Compound; Symmetry; Functional; Result
monoclinic ZrMo₂O₅; C2, No. 5; r²SCAN; "theoretical density 6.24 g/cm3; energy relative to the most stable decomposition products 144 meV atom⁻¹; atomization energy per atom 6.34 eV/atom; N(E_F) 0.15 per eV per atom"
trigonal Bi₄As₂S₃; P3̄m1, No. 164; r2SCAN+rVV10; magnetic moment 0.00 μB per atom
tetragonal Pb₃Ti₂O₇; I4/mmm, No. 139; r²SCAN; "theoretical density 8.63 g/cm3; energy relative to the most stable decomposition products 67 meV atom⁻¹; atomization energy per atom 5.40 eV/atom"
hexagonal Li₂MgTi₃Sb₂Te₃; P6₃mc, No. 186; r²SCAN; "G 29 GPa; elastic modulus (E) 74 GPa"
rhombohedral YbSiBr₆; R3̄, No. 148; r2SCAN+rVV10; "theoretical density 5.09 g/cm3; energy relative to the most stable decomposition products 227 meV atom⁻¹; atomization energy per atom 3.17 eV/atom"
cubic SiO₂; Ia3̄d, No. 230; r2SCAN0; magnetic moment 0.00 μB per atom
cubic Ti₂TcIr; Fm3̄m, No. 225; r²SCAN; "G 125 GPa; elastic modulus (E) 320 GPa"
monoclinic BaMn₃Se₄; Cm, No. 8; r²SCAN; volume 27.1 Å^3/atom
SrFeP2O7; P21/c; r2SCAN+U; ΔE_f -2.69 eV/atom
monoclinic TiMoO₄F₂; Pc, No. 7; r2SCAN+rVV10; "theoretical density 4.05 g/cm3; energy relative to the most stable decomposition products 12 meV atom⁻¹; atomization energy per atom 5.84 eV/atom"
orthorhombic SrRu₂Te₅; Pca2₁, No. 29; r²SCAN; "theoretical density 7.12 g/cm3; energy relative to the most stable decomposition products 154 meV atom⁻¹; atomization energy per atom 3.87 eV/atom"
hexagonal ScCrCAs(213̄0) surface; P6₃mc, No. 186; r²SCAN; surface formation energy 1.49 J/m2